DFT results

crystal  space group  system  theory  remark  result
beta-carborundum  -  lanthanum on the silicon site, defects of charge -1 at 1 × 10²⁰ cm⁻³, no scattering by free electrons or holes  PBEsol (partly with r²SCAN force constants) + T-matrix and Boltzmann transport  the same calculation in r2SCAN missed its lab check on dopants that give free carriers; the defect's scattering is probably a little low; may not be converged in the phonon mesh; from a small supercell, whose images affect the defect strongly  reduction of the lattice thermal conductivity at 300 K 67 %; added thermal resistivity at 300 K 4.3 m K/kW
β-trisilicon tetranitride  -  titanium on the silicon site, defect charge q = 0, n_def = 1 × 10^20 cm^-3, orientation-averaged  r²SCAN + T-matrix and Boltzmann transport  this method missed its lab check; this method makes the pure crystal's conductivity far too high; a defect's relative effect may be much too large  reduction of the lattice thermal conductivity at 300 K 48 %
α-aluminum(III) oxide  -  iron on the aluminum site, neutral defect with 5 unpaired electrons, concentration 1 × 10²⁰ cm⁻³, directionally averaged  r²SCAN + T-matrix and Boltzmann transport  this method missed its lab check; leaves out scattering by the defect's spin or reorientation  reduction of the lattice thermal conductivity at 300 K 12 %; added thermal resistivity at 300 K 3.6 m K/kW
rhombohedral IGZO (ZnInGaO₄)  No. 160  gold on the zinc site, ordered approximant, 1e20 defects/cc, each with charge +1, excl. free-carrier scattering, directional avg.  r²SCAN + T-matrix and Boltzmann transport  this method missed its lab check on dopants that give free carriers; the defect's scattering is probably a little low; the real, disordered material conducts heat much less well; probably a little high, from the phonon mesh  reduction of the lattice thermal conductivity at 300 K 30 %; added thermal resistivity at 300 K 17 m K/kW
c-diindium trioxide  -  gallium on the indium site, In position of site symmetry S₆, defect charge +2, defect density 1E20/cm³, electron-phonon scattering not included  PBEsol (partly with r²SCAN force constants) + T-matrix and Boltzmann transport  the same calculation in r2SCAN missed its lab check on dopants that give free carriers; the defect's scattering is probably a little low; rough, as an atom is too loosely held to be harmonic  reduction of the lattice thermal conductivity at 300 K 31 %; added thermal resistivity at 300 K 35 m K/kW
monoclinic gallium sesquioxide  -  cobalt on the gallium site, octahedral Ga site, neutral charge state, defect concentration 1 × 10²⁰ cm⁻³, directionally averaged  HSE06 (partly with r²SCAN force constants) + T-matrix and Boltzmann transport  the same calculation in r2SCAN missed its lab check; probably a little high, from the phonon mesh  reduction of the lattice thermal conductivity at 300 K 3.4 %; added thermal resistivity at 300 K 2.2 m K/kW
C  Fd-3m  interstitial O, neutral, 1e20 defects/cm³  HSE06 (partly with r²SCAN force constants) + T-matrix and Boltzmann transport  the same calculation in r2SCAN missed its lab check; from a small supercell, whose images affect the defect strongly  reduction of the lattice thermal conductivity at 300 K 58 %; added thermal resistivity at 300 K 0.53 m K/kW
monoclinic hafnium(IV) oxide  -  molybdenum on the hafnium site, defects of charge +2 at 1×10²⁰ cm⁻³, no scattering by free electrons or holes, mean over crystal directions  PBEsol (partly with r²SCAN force constants) + T-matrix and Boltzmann transport  the same calculation in r2SCAN missed its lab check on dopants that give free carriers; the defect's scattering is probably a little low; the host's anharmonic force constants fit less well than usual  reduction of the lattice thermal conductivity at 300 K 11 %; added thermal resistivity at 300 K 9.0 m K/kW
zinc-blende indium monophosphide  -  cobalt on the indium site, 1 × 10^20 defects per cm^3, each with charge -1 and 3 unpaired electrons, no phonon scattering by free carriers  PBEsol (partly with r²SCAN force constants) + T-matrix and Boltzmann transport  the same calculation in r2SCAN missed its lab check on dopants that give free carriers; the defect's scattering is probably a little low; leaves out scattering by the defect's spin or reorientation  reduction of the lattice thermal conductivity at 300 K 44 %; added thermal resistivity at 300 K 15 m K/kW
B1 magnesium monoxide  -  phosphorus on the magnesium site, defects of charge +1 at 1 × 10²⁰ cm⁻³, no scattering by free electrons or holes  HSE06 (partly with r²SCAN force constants) + T-matrix and Boltzmann transport  the same calculation in r2SCAN missed its lab check on dopants that give free carriers; the defect's scattering is probably a little low  reduction of the lattice thermal conductivity at 300 K 27 %; added thermal resistivity at 300 K 6.6 m K/kW
diamond cubic elemental silicon  -  interstitial nickel, 1 × 10²⁰ neutral defects per cubic centimeter  PBEsol (partly with r²SCAN force constants) + T-matrix and Boltzmann transport  the same calculation in r2SCAN missed its lab check; rough, as an atom is too loosely held to be harmonic  reduction of the lattice thermal conductivity at 300 K 52 %; added thermal resistivity at 300 K 8.2 m K/kW
zinc-blende aluminium arsenide  -  iron on the aluminum site, 1 × 10^20 defects per cm^3, each with charge -1 and 4 unpaired electrons, no phonon scattering by free carriers  r²SCAN + T-matrix and Boltzmann transport  this method missed its lab check on dopants that give free carriers; the defect's scattering is probably a little low; leaves out scattering by the defect's spin or reorientation  reduction of the lattice thermal conductivity at 300 K 53 %; added thermal resistivity at 300 K 11 m K/kW
wurtzite aluminium nitride  No. 186  sodium on the aluminum site, defects of charge -2 at 1×10²⁰ cm⁻³, no scattering by free electrons or holes, mean over crystal directions  PBEsol (partly with r²SCAN force constants) + T-matrix and Boltzmann transport  the same calculation in r2SCAN missed its lab check on dopants that give free carriers; the defect's scattering is probably a little low  reduction of the lattice thermal conductivity at 300 K 49 %; added thermal resistivity at 300 K 3.1 m K/kW
cubic BAs  F-43m  interstitial C, charge +1, 1 unpaired electron, no free-carrier scattering, 1e20 defects/cm³  HSE06 (partly with r²SCAN force constants) + T-matrix and Boltzmann transport  the same calculation in r2SCAN missed its lab check on dopants that give free carriers; leaves out scattering by the defect's spin or reorientation; from a small supercell, whose images affect the defect strongly  reduction of the lattice thermal conductivity at 300 K 90 %; added thermal resistivity at 300 K 5.5 m K/kW
BN  F-43m  interstitial Ni, charge +2, 2 unpaired electrons, no free-carrier scattering, 1e20 defects/cm³  HSE06 (partly with r²SCAN force constants) + T-matrix and Boltzmann transport  the same calculation in r2SCAN missed its lab check on dopants that give free carriers; the defect's scattering is probably a little low; leaves out scattering by the defect's spin or reorientation  reduction of the lattice thermal conductivity at 300 K 70 %; added thermal resistivity at 300 K 2.5 m K/kW
hexagonal gallium mononitride  -  erbium on the gallium site, defect charge q = 0, n_def = 1 × 10^20 cm^-3, orientation-averaged  r²SCAN + T-matrix and Boltzmann transport  this method missed its lab check  reduction of the lattice thermal conductivity at 300 K 59 %; added thermal resistivity at 300 K 6.0 m K/kW